First-principles data

r2SCAN gives cleavage along the (11-20) plane of hexagonal B2Ti [P6/mmm, no. 191] (AlB2-type phase, cut through a 1.51 Å interlayer gap, Ti and B atoms in the outermost plane of each half) a normal traction T_n at rigid opening δ = 0.15 Å of 37.9 GPa, a normal traction T_n at rigid opening δ = 0.3 Å of 58.4 GPa, a normal traction T_n at rigid opening δ = 0.45 Å of 67.2 GPa, a normal traction T_n at rigid opening δ = 0.55 Å of 68.6 GPa, a normal traction T_n at rigid opening δ = 0.6 Å of 68.3 GPa and a normal traction T_n at rigid opening δ = 0.8 Å of 62.9 GPa. r2SCAN predicts that cleavage through a sheet of Ru on Ti sites in the (100) plane of TiN [Fm-3m] (2.79 Ru per nm² or 1 per 4 primitive cells of the plane, neutral cell, cut between atomic planes 2.12 Å apart, with Ti and N outermost on both sides) has a normal traction T_n at rigid opening δ = 2.2 Å of 2.50 GPa.